Computed values

VMo₂WSO₇ (Cm) by r2SCAN (remark: doubtful) → DOS within ~0.4 eV of E_F 0.191 states/eV per atom
Si2GeC (P3m1) by PBE (remark: doubtful: the cell and its end members may not have kept one structure) → formation energy referenced to the P63mc phases of SiC and SiGe 479.3 meV atom⁻¹